HfTaIn$_{4}$ in P4/mmm, -2% biaxial strain parallel to (001) by HSE06 (remark: without LO-TO splitting) → highest zone-center phonon 168 cm-1
LiTiRhPb in F$\bar{4}$3m by BLYP (remark: without LO-TO splitting) → highest zone-center phonon 334 cm-1